Task: estimate the r2SCAN+rVV10 and r2SCAN result for Rb6HgS4 (P6_3mc) (remark: signs depend on the cell's orientation).
Answer: piezoelectric polarisation per unit strain, e15 0.04 C/m2, piezoelectric polarisation per unit strain, e31 0.15 C/m2 and piezoelectric polarisation per unit strain, e33 -0.39 C/m2